Calculated properties

The reaction O-H* + HfCl4 → O-HfCl3* + HCl at a full inhibitor layer of butanethiol (bound by BuSH + OH* → C4H9S* + H2O; 3.3 per nm²), less one molecule per cell, on amorphous HfO$_2$ surface with an OH density of 6.7 nm⁻² (surface cell area 1.19 nm², p = 10 Pa) was studied in transition-state theory on optB88-vdW//r²SCAN+rVV10 (remark: not checked against measurements; an unconfirmed saddle; one patch of a glass that a learned potential made; with estimated vibrations), where its Arrhenius activation energy of the reaction from the adsorbed state (250 °C) equals 0.76 eV, its log10 of the rate constant of the reaction from the adsorbed state in s⁻¹ (250 °C) equals 5.8, its log10 of the reverse rate constant in s⁻¹ (250 °C) equals 10.2 and its log10 of the reaction probability per collision (250 °C) equals 0.0.
Within transition-state theory on rev-vdW-DF2//r²SCAN+rVV10, the reaction Si(nPr)(OMe)3 → Si(nPr)(OMe)2* + OMe* (Si(nPr)(OMe)3 = trimethoxy(propyl)silane) on bare W(110) (1.13 nm² cell, gas at 10 Pa) (remark: this method missed its lab check on sticking probabilities; the adsorbed molecule has a nearly broken bond) is found to have a Arrhenius activation energy of the reaction from the adsorbed state (250 °C) of 0.12 eV and a log10 of the rate constant of the reaction from the adsorbed state in s⁻¹ (250 °C) of 12.4.
The reaction Mo(cht)(CO)3 → Mo(cht)(CO)3* (between the inhibitors; Mo(cht)(CO)3 = tricarbonyl(cycloheptatriene)molybdenum) at a full inhibitor layer of ethanol (bound by EtOH → C2H5O* + ½ H2; 5.9 per nm²) on clean (110) surface of molybdenum (surface cell area 1.54 nm², p = 10 Pa) was studied in transition-state theory on optB88-vdW//r²SCAN+rVV10 (remark: not checked against measurements; from a constrained structure, not a true saddle; the inhibitors move aside, over an unknown barrier; the top may be a constrained point on the way into the layer; with estimated vibrations), where its Arrhenius activation energy of the reaction from the adsorbed state (250 °C) equals 1.91 eV, its log10 of the rate constant of the reaction from the adsorbed state in s⁻¹ (250 °C) equals -8.3, its log10 of the reverse rate constant in s⁻¹ (250 °C) equals -19.3 and its log10 of the reaction probability per collision (250 °C) equals -20.1.
Within transition-state theory on r²SCAN+rVV10, the reaction Ru(tmm)(CO)3 → C7H5O3Ru* + H* (by C-H scission; Ru(tmm)(CO)3 = tricarbonyl(trimethylenemethane)ruthenium) at a full inhibitor layer of acetylacetone (enol) (bound by Hacac → C5H7O2* + ½ H2; 2.5 per nm²), less one molecule per cell, on bare Ru(0001) (1.57 nm² cell, gas at 10 Pa) (remark: not checked against measurements; from a constrained structure, not a true saddle; the rate leaves out the wait in a deeper state, so may be far too fast; the top may be a constrained point on the way into the layer; with estimated vibrations) is found to have a Arrhenius activation energy of the reaction from the adsorbed state (250 °C) of 0.03 eV, a log10 of the prefactor of the reaction from the adsorbed state in s⁻¹ (250 °C) of 12.8, a log10 of the rate constant of the reaction from the adsorbed state in s⁻¹ (250 °C) of 12.6, a log10 of the reverse rate constant in s⁻¹ (250 °C) of -7.7 and a log10 of the reaction probability per collision (250 °C) of 0.0.
Within transition-state theory on ωB97M-V//r²SCAN+rVV10, the reaction [C4H11O3Si]* + Ru(tmm)(CO)3 → [C4H11O3Si]Ru(tmm)(CO)2* + CO (Ru(tmm)(CO)3 = tricarbonyl(trimethylenemethane)ruthenium) at a full inhibitor layer of butyltrihydroxysilane (bound by Si(nBu)(OH)3 + NH2* → SiC4H11O3* + NH3; 3.4 per nm²) on amorphous Si3N4 with 4.3 NH2 and 4.3 NH per nm² (1.16 nm² cell, gas at 10 Pa) (remark: not checked against measurements; its edge-sharing tetrahedra may be unusually reactive; one patch of a glass that a learned potential made; the slab has a lower form; with estimated vibrations) is found to have a Arrhenius activation energy of the reaction from the adsorbed state (250 °C) of 2.00 eV, a log10 of the rate constant of the reaction from the adsorbed state in s⁻¹ (250 °C) of -5.8, a log10 of the reverse rate constant in s⁻¹ (250 °C) of 7.7 and a log10 of the reaction probability per collision (250 °C) of -18.5.
The reaction Ru(EtCp)2 → C14H17Ru* + H* (by C-H scission; Ru(EtCp)2 = bis(ethylcyclopentadienyl)ruthenium) at a full inhibitor layer of 1,3-dimethylimidazol-2-ylidene (bound by IMe → C5H7N2* + ½ H2; 3.4 per nm²), less one molecule per cell, on clean (111) surface of copper (surface cell area 1.48 nm², p = 10 Pa) was studied in transition-state theory on optB88-vdW//r²SCAN+rVV10 (remark: not checked against measurements; an unconfirmed saddle; with estimated vibrations), where its Arrhenius activation energy of the reaction from the adsorbed state (250 °C) equals 1.69 eV, its log10 of the rate constant of the reaction from the adsorbed state in s⁻¹ (250 °C) equals -2.4, its log10 of the reverse rate constant in s⁻¹ (250 °C) equals 5.9 and its log10 of the reaction probability per collision (250 °C) equals -11.9.
The reaction OH* + PhPO3H2 → C6H6O3P* + H2O (PhPO3H2 = phenylphosphonic acid) on amorphous SiO2 with 4.1 OH per nm² (1.45 nm² cell, gas at 10 Pa) was studied in transition-state theory on rev-vdW-DF2//r²SCAN+rVV10 (remark: this method missed its lab check on sticking probabilities; one patch of a glass that a learned potential made; the slab has a lower form), where its Arrhenius activation energy of the reaction from the adsorbed state (250 °C) equals 0.76 eV, its log10 of the rate constant of the reaction from the adsorbed state in s⁻¹ (250 °C) equals 5.1, its log10 of the reverse rate constant in s⁻¹ (250 °C) equals 7.4 and its log10 of the reaction probability per collision (250 °C) equals -0.5.
The reaction aniline → NHPh* + H* (by N-H scission, with further changes of bonds) on bare (001) face of TiSi$_2$ in the C54 structure (Strukturbericht notation) (surface cell area 1.57 nm², p = 10 Pa) was studied in transition-state theory on rev-vdW-DF2//r²SCAN+rVV10 (remark: this method missed its lab check on sticking probabilities; includes a rearrangement of the surface; other bonds change too; the slab has a lower form), where its Arrhenius activation energy of the reaction from the adsorbed state (250 °C) equals 0.78 eV and its log10 of the rate constant of the reaction from the adsorbed state in s⁻¹ (250 °C) equals 5.0.
The reaction O-H* + MoO2(acac)2 → O-MoO2(acac)* + Hacac (MoO2(acac)2 = bis(acetylacetonato)dioxomolybdenum) on amorphous Ta$_2$O$_5$ surface with an OH density of 4.7 nm⁻² (surface cell area 1.27 nm², p = 10 Pa) was studied in transition-state theory on rev-vdW-DF2//r²SCAN+rVV10 (remark: this method missed its lab check on sticking probabilities; a higher saddle may lie on the way; a lower path may exist; one patch of a glass that a learned potential made; the slab has a lower form), where its Arrhenius activation energy of the reaction from the adsorbed state (250 °C) equals 0.17 eV, its log10 of the rate constant of the reaction from the adsorbed state in s⁻¹ (250 °C) equals 11.1, its log10 of the reverse rate constant in s⁻¹ (250 °C) equals 9.3 and its log10 of the reaction probability per collision (250 °C) equals 0.0.
The reaction O-H* + MoO2Cl2 → O-MoO2Cl* + HCl on TiN(111) with θ(O) = 1 at the next N sites and θ(H) = 1/3 on top of the O (surface cell area 0.93 nm², p = 10 Pa) was studied in transition-state theory on r²SCAN+rVV10 (remark: this method missed its lab check on sticking probabilities; crowded by its periodic images; the adsorbed molecule is an ion; the path was followed in a higher electronic state), where its Arrhenius activation energy of the reaction from the adsorbed state (250 °C) equals 0.91 eV, its log10 of the prefactor of the reaction from the adsorbed state in s⁻¹ (250 °C) equals 12.7 and its log10 of the rate constant of the reaction from the adsorbed state in s⁻¹ (250 °C) equals 4.0.
The reaction Mo(CO)6 → Mo(CO)5* + CO on amorphous TiO$_2$ surface with an OH density of 4.1 nm⁻² (surface cell area 1.46 nm², p = 10 Pa) was studied in transition-state theory on HSE06-D3(BJ)//r²SCAN+rVV10 (remark: r2SCAN+rVV10 missed its lab check on sticking probabilities; one patch of a glass that a learned potential made), where its Arrhenius activation energy of the reaction from the adsorbed state (250 °C) equals 1.37 eV, its log10 of the rate constant of the reaction from the adsorbed state in s⁻¹ (250 °C) equals -0.5, its log10 of the reverse rate constant in s⁻¹ (250 °C) equals 6.3 and its log10 of the reaction probability per collision (250 °C) equals -9.5.
Within transition-state theory on r²SCAN+rVV10, the reaction Mo(NMe2)4 → C8H23MoN4* + H* (by C-H scission; Mo(NMe2)4 = tetrakis(dimethylamido)molybdenum) on clean (111) surface of platinum (surface cell area 1.07 nm², p = 10 Pa) (remark: this method missed its lab check on sticking probabilities; with estimated vibrations) is found to have a Arrhenius activation energy of the reaction from the adsorbed state (250 °C) of 0.74 eV, a log10 of the prefactor of the reaction from the adsorbed state in s⁻¹ (250 °C) of 14.0, a log10 of the rate constant of the reaction from the adsorbed state in s⁻¹ (250 °C) of 6.9 and a log10 of the reverse rate constant in s⁻¹ (250 °C) of 5.2.